Simulation summary

[r2SCAN] TaNb5N6 (Cm): average nearest-neighbor distance at the 6-coordinate N site = 2.233 Å